compound & theory & result \\
\hline
Al0.1875In0.8125As/AlSb0.625As0.375 heterojunction (substrate: InP(001)) & HSE06 with spin–orbit coupling & conduction-band edge of AlSb0.625As0.375 above that of Al0.1875In0.8125As 0.825 eV; valence-band edge of Al0.1875In0.8125As above that of AlSb0.625As0.375 -0.163 eV; computed energy gap of Al0.1875In0.8125As 0.751 eV; computed energy gap of AlSb0.625As0.375 1.41 eV \\
SrNb4O6 (001) [P4/mmm] grown on MnPt (001) [P4/mmm] & r²SCAN+rVV10 & work of separation W_sep 1.87 J m⁻²; shortest interatomic distance across the interface 2.14 Å; contact potential difference (CPD) -1.71 eV \\